DFT results

compound & symmetry & lab value & functional & remark & formation energy from the elements [eV per atom] \\
\hline
LaAlO3 & Imma & LaAlO3 (perovskite, R-3c): formation enthalpy = -1801.6 kJ/mol (298 K) & r2SCAN & doubtful: it includes the strain energy of another functional's geometry & -3.7 \\
Si$_{4}$C$_{3}$ & R$\bar{3}$m & - & AM05 & - & 0.4 \\